Simulation summary

DD-PBE0 on HSE06 geometries run on baddeleyite-type HfO2, Zr_Hf–W_Hf center, charge +1, spin 1/2, about C1 symmetry, nucleus: W with 7 O at 1.91 to 2.21 Å, part of the defect and with the most spin finished: Voronoi spin population of the atom = 0.758 electrons